- Cs2 Cu1 Sb1 in Cmcm: r²SCAN+rVV10 E above hull 44 meV atom⁻¹, E_coh 2.54 eV per atom, crystal density 4.80 g/cm3, ΔE_f with SOC -0.418 eV per atom
- ZrNb4Mo in C2/m: DFT (r2SCAN) avg. Bader charge (Zr) 0.99 e, avg. Bader charge (Nb) -0.02 e, avg. Bader charge (Mo) -0.93 e
- Cr1 Mn2 Zn1 in Fm-3m: DFT (r2SCAN) saturation magnetisation μ_0M_s 0.83 T, electron spin polarisation at ε_F 2 %
- KNaWO2F4 in P4/nmm: DFT (r2SCAN) effective mass of electrons 12.00 mₑ
- Ag1 Ir1 Pt1 in P4/nmm: DFT (r2SCAN) worst-axis resistivity scaling figure of merit ρ_0 × λ 17.5 ×10⁻¹⁶ Ω m²
- ordered W0.125Mo0.875 in R-3m: DFT (r2SCAN) unscreened Drude plasma energy 7.68 eV, first (lowest) plasmon energy 11.08 eV, solar absorptance of an opaque sample 34 %, daylight transmission at 10 nm thickness 14 %, width of the photon-energy range with hyperbolic dispersion 0.00 eV, interband ε_2 averaged over 800–2500 nm 19
- C18H18N2 in P-1: r²SCAN+rVV10 C 2p electron count per atom (filled states) 2.9, centre of gravity of the occupied C 2p states with respect to the top of the valence band -4.80 eV, H 1s electron count per atom (filled states) 0.7, centre of gravity of the occupied H 1s states with respect to the top of the valence band -5.69 eV, N 2p electron count per atom (filled states) 3.6, centre of gravity of the occupied N 2p states with respect to the top of the valence band -4.42 eV
- C18H22CuN4O6 in P-1: r²SCAN+rVV10 total magnetic moment per atom 0.02 μB per atom
- Cu1 Ga7 Sr2 in P-4m2: DFT (r2SCAN) Cu 3d electron count per atom (filled states) 9.7, occupied Cu 3d band center relative to the Fermi level -2.98 eV, Ga 4s electron count per atom (filled states) 1.1, occupied Ga 4s band center relative to the Fermi level -6.60 eV, Ga 4p electron count per atom (filled states) 2.4, occupied Ga 4p band center relative to the Fermi level -3.18 eV
- Au1 Mg4 Y5 in P4/mmm: DFT (r2SCAN) total magnetic moment per atom 0.08 μB per atom
- C12H19O4P in P2_1: r²SCAN+rVV10 shifted to the HSE06 gap long-wavelength limit of the optical refractive index n_∞ 1.62, high-frequency dielectric constant 2.64, real refractive index (589 nm) 1.65, long-wavelength refractive-index anisotropy 0.080, optical birefringence at 589 nm 0.091, Abbe value 36
- Au1 In1 La3 Mg2 Pt2 in Amm2: DFT (r2SCAN) elastic constant C44 26.7 GPa, elastic constant C55 33.7 GPa, elastic constant C66 38.5 GPa